At the r2SCAN+rVV10 level, Tl2ZrI4Cl2 [C2/m] shows a mean Bader basin volume (Tl) of 33.0 Å³, a mean Bader basin volume (Zr) of 13.1 Å³, a mean Bader basin volume (I) of 43.7 Å³ and a mean Bader basin volume (Cl) of 30.0 Å³.
At the r²SCAN level, La₂InGe [No. 38] shows a log moment slope with log volume of 0.11 and a hydrostatic bulk modulus of 58.0 GPa.